Calculated properties

We ran r²SCAN on the 119Sn Mössbauer spectrum of tetragonal WPt₁₂Sn₃ in P4/mmm, no. 123 and found that its mean isomer shift δ with respect to CaSnO₃ or SnO₂ is 1.37 mm/s. We ran r2SCAN+U on monoclinic Ca₂CoSbO₆ in P2₁/c, no. 14 and found that its enthalpy of formation is -2.30 eV per atom. We ran r2SCAN+U on NaFeMo2O8 in C2/c and found that its conduction-band effective mass is 4.50 mₑ. When CaFe2AmO6 in P21 is calculated with r2SCAN+U, the closest Fe–O contact distance is 1.95 Å, the closest Am–O contact distance is 2.20 Å and the closest Ca–O contact distance is 2.31 Å.